DFT results

At the rigid-ion Morse (force field) level, Sr₂ZrSnO₆ (I4/m) shows an E − E(P4/mbm) of -0.86 meV/atom.
At the DFT (PBE) level, cubic SrTiO₃ shows an E − E(P4/mbm) of 0.050 meV/atom.
According to MEAM (force field), Pt3Al (I4/mcm) has an E − E(P4/mbm) of 0.00 meV/atom.
According to r²SCAN+rVV10, CsGeI₃ (Pnma) (remark: doubtful: it includes the strain energy of another functional's geometry) has an E − E(P4/mbm) of -5.52 meV/atom.
According to PW91, RbAlF₄ (Pmmn) (remark: doubtful: it includes the strain energy of another functional's geometry) has an E − E(P4/mbm) of 0.57 meV/atom.